Simulation summary

formula & space group & functional & density of states within about 0.2 eV of the Fermi level [states/eV per atom] & mean Fermi velocity [10⁵ m/s] \\
\hline
TaBGe$_2$ & R3m & DFT-PBE & 0.765 & 5.169 \\